Simulation summary

crystal; case; functional; remark; initial-state ΔBE(O 1s) vs. the O mean in the defect-free film [eV]; O 1s BE shift (initial state only, same atom, defective minus pristine) [eV]
amorphous InGaZnO4 of low density (4.75 g/cm³); "O atom (bonded to 4 Zn; 3.64 Å from the defect) at an O vacancy (charge 0; the missing O was bonded to 1 In and 2 Ga; nearest metals Ga at 1.5 Å, In at 1.9 Å, Ga at 2.7 Å, Zn at 3.2 Å and Zn at 3.3 Å)"; DFT (r2SCAN); "not checked against measurements; a learned potential made the glass; with the core hole its sign may differ"; -0.16; -0.10